First-principles data

| Compound | Space group | Case | Functional | Remark | Result |
|---|---|---|---|---|---|
| ZrC (zirconium carbide) | Fm3̄m | vacancy-assisted Hf migration, Zr sublattice, paired with V_Zr, rich limits at the elemental references or the onset of spontaneous vacancy formation, other compounds not considered | PBEsol on r²SCAN geometries | the same calculation in r2SCAN missed its lab check; a lower resting form isn't counted; a lower path may be missing; diffusion in real samples may be far faster | activation energy of diffusion with equilibrium vacancies, Zr-rich 12.37 eV; activation energy of diffusion with equilibrium vacancies, C-rich 11.41 eV |
| abstraction SiH(CH₃)₃(g) + Br(g) → SiH(CH₂)(CH₃)₂(g) + HBr(g) | - | - | collision-limit rate theory on ωB97M-V//ωB97X-D3(BJ) | no saddle was found, and the real rate may be far lower; a second search found a slower path, over a saddle | log₁₀ of the upper-bound fraction of reactive collisions at 100 °C (infinite-pressure limit) -7.1; log₁₀ of the upper-bound fraction of reactive collisions at 200 °C (infinite-pressure limit) -5.1; log₁₀ of the upper-bound fraction of reactive collisions at 300 °C (infinite-pressure limit) -3.8; log₁₀ of the upper-bound fraction of reactive collisions at 400 °C (infinite-pressure limit) -2.9 |
| zinc-blende InP | F-43m | Mg on In's site, in its lowest form at each charge | HSE06 | - | ΔE_f (q = -1, E_F = E_VBM) at a hydrostatic volume change ΔV/V_0 = -1.5% -20 meV; ΔE_f (q = -1, E_F = E_VBM) at a hydrostatic volume change ΔV/V_0 = +1.5% 17 meV; strain-induced shift in formation energy under -2% in-plane biaxial strain on (001), q = -1, E_F = E_VBM -106 meV; strain-induced shift in formation energy under +2% in-plane biaxial strain on (001), q = -1, E_F = E_VBM -111 meV; strain-induced shift in formation energy for charge state q = -1 with E_F at the valence band maximum, uniaxial stress along [110], ε = -1% -58 meV; strain-induced shift in formation energy for charge state q = -1 with E_F at the valence band maximum, uniaxial stress along [110], ε = +1% -27 meV |
| monoclinic zirconia | - | Tc substitutional on Zr, spin state with total moment 1 μB for defect charge +2 and 2 μB for defect charge +1 | HSE06 | from an extrapolated curve; such barriers missed their lab check, and real ones can be far lower | classical barrier for electron capture at charge state +2 (configuration-coordinate diagram) 2.40 eV |
| clean wurtzite ZnO(101̄0) | - | ordered monolayer of the sulfonic acid C10H5F17O3S (R-SO3H → RSO3* + H*, R = 1H,1H,2H,2H-perfluorodecyl, H* on a surface anion), molecular coverage 2.98 nm⁻², 1 per periodic cell | rev-vdW-DF2 | this kind of calculation missed its lab check | ML thickness (top atom of uncoated substrate to top atom of film, leaving out H) 13.5 Å |
| amorphous In-Ga oxide (In:Ga = 3:1) | - | O atom (bonded to 4 In; 3.35 Å from the defect) at an O vacancy holding two H (charge 0; as two H on metals; the missing O was bonded to 4 In; nearest metals In at 2.2 Å, In at 2.2 Å, In at 2.2 Å, In at 2.4 Å and In at 3.7 Å) | r2SCAN | such values missed their lab check; a learned potential made the glass | C_Q (e²qQ/h) of ¹⁷O -2.17 MHz; asymmetry parameter η of the electric field gradient tensor 0.50 |
| gaseous MnCp(CO)(CNMe)⁻ | - | anion of: carbonyl(cyclopentadienyl)(methyl isocyanide)manganese | ωB97M-V//ωB97X-D3(BJ) | spin-contaminated | GS spin multiplicity 2 |
| near-interfacial nitrogen vacancy in the SiO₂/GaN(11̄00) system | - | 3.3 Å from interface 1 on the GaN side, site with 4 Ga neighbors | HSE06 | one site in one model | total spin magnetic moment (q = 0) 1 Bohr magnetons; smallest Ga-Ga interatomic distance across the vacant site (charge state 0) 2.94 Å; max. Hirshfeld spin per atom (Ga, q = 0) 0.35 Bohr magnetons |
| amorphous In-Ga-Zn oxide (In:Ga:Zn = 1:1:2) | - | O atom (bonded to 2 In and 2 Zn; 3.02 Å from the defect) at an O vacancy with one H 3.7 Å away (charge -1; as H on metal; the missing O was bonded to 2 Ga and 1 Zn; the metals nearest to the vacant site are Zn at 1.4 Å, In at 1.9 Å, Zn at 2.3 Å, Ga at 3.0 Å and Zn at 3.3 Å) | r2SCAN | not checked against measurements; a learned potential made the glass; metals trap two of the electrons, and in HSE06 such forms are almost never as stable as charge +1; without the cell's charged background, about 0.2 eV higher per unit of positive charge; with the core hole its sign may differ | O 1s BE shift (initial state only) vs. mean O BE of the defect-free film -0.37 eV; initial-state O 1s core-level binding energy shift relative to the same atom in the defect-free structure -0.07 eV |
| antipolar Pbca HfO₂ (100) slab in vacuum (6 cation layers) | - | indices based on a 10.0 × 5.2 × 5.0 Å unit cell, -1.5% in-plane biaxial strain, no adsorbates | r²SCAN+rVV10 | not checked against measurements; it may have no barrier to the lower form; only metastable | surface stress f along the 4.97 Å cell axis (f > 0 for tension) 1.24 N/m; τ_⊥ (surface stress normal to the 4.97 Å cell edge, tension positive) 3.25 N/m; absolute shear surface stress along the 4.97 Å lattice vector 1.82 N/m |
| TaBr₄–Br bond-breaking step TaBr₅* → TaBr₄* + Br* on Al-terminated Al₃Ta(110) with 3.6 CH₃CH(CH₂)CH₃ nm⁻² preadsorbed | - | 1.4 nm² of surface per periodic cell | optB88-vdW//rev-vdW-DF2 | the same calculation in rev-vdW-DF2 missed its lab check on clean surfaces' barriers; the layer rearranges into a higher form than its reference, and a lower one may exist | transition-state energy relative to the adsorbed reactant 0.47 eV |
| MoSi₂ (molybdenum disilicide) | I4/mmm | palladium impurity atoms dissolved, chemical potentials bounded by the elemental phases or spontaneous vacancy formation, competing compounds not considered | r2SCAN | not checked against measurements; may not be converged with the cell's size; this route is in doubt | Q_int (equilibrium, Mo-rich, from the most stable site) 5.53 eV; Q_int (equilibrium, Si-rich, from the most stable site) 6.17 eV |
| SiO2 on the polar faces of 4H-SiC | - | O atom (bonded to 2 Si at 1.64 Å with an angle of 123°; 2.6 Å from the defect's centre; 1.7 Å into the amorphous SiO2 from the interface at the C face (000-1) of 4H-SiC) at an O vacancy (charge 0; 4.3 Å into the amorphous SiO2 from the interface at the C face (000-1) of 4H-SiC) in a stack | HSE06 ΔSCF | atoms' shifts narrowly missed their lab check; one small model of the interface | O 1s core-level shift relative to the same atom in the defect-free structure 0.15 eV |
| gaseous SiCl2(SMe2) | - | name: dichloro(dimethyl sulfide)silicon | G0W0@ωB97X-D3(BJ)//ωB97X-D3(BJ) | not checked against measurements | binding energy of occupied level 15, counted from the highest, with levels of like energy grouped 20.9 eV; binding energy of occupied level 16, counted from the highest, with levels of like energy grouped 23.9 eV; binding energy of occupied level 17, counted from the highest, with levels of like energy grouped 24.1 eV; binding energy of occupied level 18, counted from the highest, with levels of like energy grouped 24.7 eV; binding energy of occupied level 19, counted from the highest, with levels of like energy grouped 26.4 eV |
| H-terminated Ge(001)-(2×1) | - | reaction Si2H6(g) + H* → Si2H5* + H2(g) (exchange with a surface group; the molecule's Si atom gives one of its own H atoms to the leaving group, and takes the surface's) at a surface Sn atom next to Ge, cell cross-section 2.56 nm² parallel to the surface | r²SCAN+rVV10 | - | lower bound on the imaginary vibrational wavenumber of the transition state 896 cm^-1 |
| AlAs (F-43m) with Te on 1.56% of the As sites (3.4×10²⁰ cm⁻³) | - | periodic array of neutral dopants, at the undoped r2SCAN lattice, no spin-orbit coupling | HSE06 on r²SCAN geometries | this method missed its lab check | Fermi energy measured from the top of the valence band 2.283 eV; optical (conductivity) effective mass of electrons 0.362 mₑ; unscreened plasma energy ħω_p 1.14 eV |
| mono-I-terminated Si(100)-(2×1) (one I bonded to each dimer atom) | - | etch step (*Si)2(*SiI)SiI + Cl(g) → (*Si)2SiICl + *SiI• (Cl• breaking the Si-Si dimer bond), simulation cell with a 1.18 nm² cross-section parallel to the surface | HSE06-D3(BJ)//r²SCAN+rVV10 | not checked against measurements; includes the strain of a crowded layer; other bonds change too; the product isn't quite the equation's; without the halogen atom's spin-orbit coupling | energy change of reaction from isolated reactants to product, best site found -0.61 eV |
| zinc-blende boron nitride | - | C–Si defect pair (C_B–Si_B), charge +1, spin 1/2, about Cs symmetry, nucleus: B with 4 N at 1.55 to 1.60 Å, 2.57 Å from the atom with the most spin, mean of 2 alike | DD-PBE0 on HSE06 geometries | this charge is never the stable one | isotropic component of the boron-11 hyperfine interaction 4.77 MHz; axial part b of the boron-11 hyperfine tensor (where A∥ = a + 2b) 1.21 MHz; boron-11 quadrupole coupling constant (QCC) 0.58 MHz; site spin magnetisation (Voronoi-cell integration) 0.009 electrons |
| CuAu-I ordered GaInAs₂ | P4̄m2 | Sb substitutional on Ga, ordered alloy, ground-state structure in each charge state | r2SCAN | not checked against measurements | relaxation volume in charge state +2 with the Fermi level at the valence band maximum 19.4 Å^3; defect relaxation volume in charge state +2 at E_F = E_CBM 50.2 Å^3; change in formation energy per unit tensile biaxial strain in the (001) plane for charge state +2 with the Fermi level at the valence band maximum -145 meV/%; change in formation energy per unit tensile strain under uniaxial stress along [100] of the tetragonal cell, charge state +2, Fermi level at the valence band maximum -71 meV/% |
| CH4 adsorbed on bare Au(111) | - | coverage 0.86 per nm², intact | r²SCAN+rVV10 | the real surface's reconstruction is left out | net Bader charge of the adsorbate -0.01 e; work function shift upon adsorption -0.09 eV |
| Si dangling bond (backed by two Si and one O) with added OH near the interface of HfO2/SiO2 on Si(001) | - | in the silicon layer, 0.5 Å away from interface 4 with SiO₂, bottom (001) face | r2SCAN | one site in one model; this method missed its lab check | length of the O-H bond, charge 0 0.967 Å; harmonic wavenumber of the O-H stretching vibration for charge state 0 3699 cm^-1; anharmonic ν(O-H), q = 0 3491 cm^-1; harmonic O–²H stretching frequency, charge state 0 2693 cm^-1; anharmonic O-D stretching frequency, charge state 0 2583 cm^-1 |
| gas-phase ligand-exchange reaction CoCl₂ + SiH(CH₃)₃ → CoHCl + SiCl(CH₃)₃ | - | - | CCSD(T)//ωB97X-D3(BJ) | not checked against measurements | enthalpy of reaction at 298 K 44.5 kJ mol⁻¹ |
| one-layer CuBiP₂Se₆ sheet adopting the CuInP₂S₆ structure | - | P↑, relaxed from a polar initial configuration | LDA | the same calculation in r2SCAN+rVV10 missed its lab check; another form is lower than the polar one | height of the mobile cation above the layer's middle 1.255 Å |
| heavily cerium-doped ZnO (P63mc, 2.78% of the zinc replaced, 1.2×10²¹ dopant atoms/cm³) | - | neutral-dopant supercell, cell held at the pristine r2SCAN lattice, mirror-only site symmetry, spin-orbit coupling omitted | LAK on r²SCAN geometries | not checked against measurements; another form is close in energy, and other methods may prefer it | ΔE_V on doping (host-core aligned) -0.009 eV; unfolded weight at the valence band edge E_v 89 %; VBM weight on Ce 0.1 %; exchange splitting of the valence band maximum (minority minus majority spin) 0.000 eV; host-core-aligned shift of the conduction band minimum (CBM) with doping 0.057 eV; remaining spectral weight at the bottom of the conduction band 93 % |